Simulation summary

Task: estimate the DFT (PBEsol) result for the (11-20) surface of Fe2Co3Pd3 (P3m1) (5.3 Å film).
Answer: net magnetic moment μ 1.49 μ_B/atom

Task: estimate the DFT (PBEsol) result for a thin (100)-oriented layer of La3B2N4 (approx. thickness 7 Å, Ce instead of the outermost La).
Answer: net magnetic moment μ 0.02 μ_B/atom